Calculated properties

HSEsol gives the (Hᵢ–Sc(Hf)) defect complex in monoclinic hafnium oxide in P2₁/c (in its lowest form at each charge) (remark: the pair may not be bound; not checked against measurements) an Ω_rel for q = -2 with EF at the valence-band maximum of 8.0 Å3, a defect relaxation volume in charge state -2 at EF = E_CBM of 4.4 Å3, a biaxial strain coefficient of the formation energy ((001) plane, tensile strain positive) in charge state -2, Fermi energy at the valence-band maximum of -108 meV/% and a slope of defect formation energy vs. tensile strain, uniaxial stress along [100], charge -2, Fermi level at the valence band edge of -158 meV/%.
HSE gives the (Va(O)–Sn(Zn)) defect complex in zinc oxide (ZnO) (in its lowest form at each charge) (remark: not checked against measurements) an Ω_rel for q = +2 with EF at the valence-band maximum of 10.5 Å3, a defect relaxation volume in charge state +2 at EF = E_CBM of 15.6 Å3, a biaxial strain coefficient of the formation energy ((001) plane, tensile strain positive) in charge state +2, Fermi energy at the valence-band maximum of -131 meV/%, a dE_f/dε for uniaxial stress ∥ [100] (ε > 0 in tension, q = +2, EF = E_VBM, min. over orientations) of -40 meV/% and an upper limit over orientations of the formation energy vs. tensile strain slope, uniaxial stress along [100], charge +2, Fermi energy at the valence band edge of -35 meV/%.
HSEsol gives In on Sn's site next to Nb on Sn's site in rutile SnO2 in P42/mnm (in its lowest form at each charge) (remark: not checked against measurements) a relaxation volume in charge state 0 of 1.8 Å3, a dE_f/dε for biaxial strain in the (001) plane, tension positive, q = 0 of -41 meV/% and a dE_f/dε (uniaxial stress ∥ [100], tensile ε > 0, q = 0) of -8 meV/%.
HSE gives the (S(O)–Fe(Ga)) defect complex in monoclinic gallium oxide (in its lowest form at each charge) (remark: not checked against measurements) an Ω_rel for q = +2 with EF at the valence-band maximum of 12.2 Å3 and a defect relaxation volume in charge state +2 at EF = E_CBM of 27.0 Å3.
DD-r²SCAN predicts that the (N(C)–Cl(C)) defect complex in 4H-silicon carbide (in its lowest form at each charge) (remark: not checked against measurements) has a relaxation volume in charge state 0 of 13.4 Å3, a dE_f/dε for biaxial strain in the (001) plane, tension positive, q = 0 of -385 meV/%, a dE_f/dε for uniaxial stress ∥ [100] (ε > 0 in tension, q = 0, min. over orientations) of -265 meV/% and a maximum ∂E_form/∂ε over orientations, uniaxial tension along [100] with lateral relaxation, charge state 0 of -85 meV/%.
DD-r²SCAN predicts that the (Si(Ga)–Mn(Ga)) defect complex in gallium nitride (GaN) (in its lowest form at each charge) (remark: not checked against measurements) has a relaxation volume in charge state 0 of -1.1 Å3, a dE_f/dε for biaxial strain in the (001) plane, tension positive, q = 0 of 30 meV/% and a dE_f/dε (uniaxial stress ∥ [100], tensile ε > 0, q = 0) of 10 meV/%.
DD-r²SCAN gives the (Ga(Al)–C(Al)) defect complex in alpha-alumina in R3̄c (in its lowest form at each charge) (remark: not checked against measurements) an Ω_rel for q = +3 with EF at the valence-band maximum of 8.5 Å3 and a defect relaxation volume in charge state +3 at EF = E_CBM of 32.6 Å3.
HSE gives C on N's site next to Zn on Al's site in wurtzite AlN in P63mc (in its lowest form at each charge) (remark: the pair may not be bound; not checked against measurements) an Ω_rel for q = -2 with EF at the valence-band maximum of 8.9 Å3, a defect relaxation volume in charge state -2 at EF = E_CBM of -5.1 Å3, a biaxial strain coefficient of the formation energy ((001) plane, tensile strain positive) in charge state -2, Fermi energy at the valence-band maximum of -421 meV/% and a slope of defect formation energy vs. tensile strain, uniaxial stress along [100], charge -2, Fermi level at the valence band edge of -149 meV/%.
HSE predicts that Mg on Si's site next to P on Si's site in α-quartz SiO2 in P3221 (in its lowest form at each charge) (remark: not checked against measurements) has a relaxation volume in charge state 0 of 9.0 Å3.
r²SCAN gives In(P) in indium phosphide (InP) (in its lowest form at each charge) an Ω_rel for q = +1 with EF at the valence-band maximum of 20.2 Å3, a defect relaxation volume in charge state +1 at EF = E_CBM of 33.9 Å3, a biaxial strain coefficient of the formation energy ((001) plane, tensile strain positive) in charge state +1, Fermi energy at the valence-band maximum of -78 meV/% and a slope of defect formation energy vs. tensile strain, uniaxial stress along [110], charge +1, Fermi level at the valence band edge of -39 meV/%.
r²SCAN gives Caᵢ in cuprite cuprous oxide (in the lowest form on its migration path) (remark: a rival form or path lies close; not checked against measurements) an Ω_rel for q = +2 with EF at the valence-band maximum of 9.0 Å3 and a defect relaxation volume in charge state +2 at EF = E_CBM of 14.8 Å3.
HSE predicts that Cl(Se) in zinc selenide (ZnSe) (in its lowest form at each charge) (remark: not checked against measurements) has an Ω_rel for q = +1 with EF at the valence-band maximum of 5.6 Å3, a defect relaxation volume in charge state +1 at EF = E_CBM of 17.2 Å3, a biaxial strain coefficient of the formation energy ((001) plane, tensile strain positive) in charge state +1, Fermi energy at the valence-band maximum of -19 meV/% and a slope of defect formation energy vs. tensile strain, uniaxial stress along [110], charge +1, Fermi level at the valence band edge of -9 meV/%.